Simulation summary

Pd3Bi2S2 [No. 12] by DFT-r2SCAN → palladium 4d occupation number per atom 9.1, normalized first moment of the occupied Pd 4d projected density of states about EF -3.62 eV, bismuth 6s occupation number per atom 1.9, normalized first moment of the occupied Bi 6s projected density of states about EF -11.31 eV, bismuth 6p occupation number per atom 2.8, normalized first moment of the occupied Bi 6p projected density of states about EF -3.52 eV
Cs2TeOF4 [No. 63] by DFT-r2SCAN → average Cs Bader charge 0.92 e, average Te Bader charge 2.53 e, average O Bader charge -1.21 e, average F Bader charge -0.79 e
La2Sc4Si3O2 [No. 139] by DFT-r2SCAN → Drude plasma energy ħΩ_p 1.94 eV, √⟨v_F²⟩ 2.99 ×10⁵ m/s, product of resistivity and mean free path 41.2 ×10⁻¹⁶ Ω m², lowest plasma frequency ωp 1.36 eV, maximum plasma frequency 2.17 eV, ρλ product along the best axis 34.9 ×10⁻¹⁶ Ω m²
ZnInAlSe4 [No. 82] by r2SCAN+rVV10 → theoretical smallest valence-to-conduction band separation at the same k-point 1.87 eV
LaYIn2 [No. 123] by DFT-r2SCAN → electric field gradient (EFG) Vzz at indium nuclei 0.91 ×10²¹ V/m², EFG asymmetry parameter η at the In site 0.47, magnitude of the In quadrupole coupling constant 17.0 MHz, highest zero-field quadrupole resonance frequency of the In nuclei 2.79 MHz
SrCaZnN2 [No. 107] by DFT-r2SCAN → ab-plane hole mass 0.74 m₀, effective hole mass along the crystallographic c axis 17 m₀
ScV2 [I4/mmm] by DFT-r2SCAN → absorptive part ε2 of the interband dielectric function averaged from 800 to 2500 nm 23
AuIrF6 [No. 2] by r2SCAN+rVV10 → net magnetization 0.21 T
C13H13F3O2 [No. 2] by r2SCAN+rVV10 shifted to the HSE06 gap → threshold energy for direct absorption of 1 per micrometer 4.96 eV, theoretical excess of the optical onset over the energy gap 0.00 eV, threshold energy for direct absorption of 10 per micrometer 5.15 eV, direct-transition absorption coefficient α(589 nm) 0.00 per μm, ideal PCE at 0.5 μm absorber thickness (direct transitions only) 0.0 %
RbAg2CeCl8 [P-1] by r2SCAN+rVV10 → me* 3.10 m₀
KNaFe2Br8 [No. 147] by r2SCAN+U+rVV10 shifted to the HSE06 gap → no(589 nm) 1.99, index of refraction for c-polarized light (589 nm) 1.98
La2Ir7 [No. 166] by DFT-r2SCAN → Fermi-level DOS including spin-orbit effects 0.97 per eV per atom, cohesive energy with SOC 6.33 eV/atom